nickel interstitial in amorphous ZrSiO<sub>4</sub> (Fermi energy at midgap) was studied in PBEsol on r2SCAN geometries (remark: not checked against measurements; a learned potential made the glass), where its most stable charge state equals 1 e. interstitial W in a-SiCN:H with 21 at.% H (Fermi energy at midgap) was studied in r2SCAN (remark: not checked against measurements; the glass is a bond-switching model; no lower charge was tried; the guest binds to a flaw of the glass in some cells), where its most stable charge state equals 0.00 e.